When orthorhombic TiNiCu (Cmcm, no. 63) is calculated with MS-PBEl, the density of states N(E) averaged over approximately EF ± 0.2 eV is 0.904 states/eV per atom.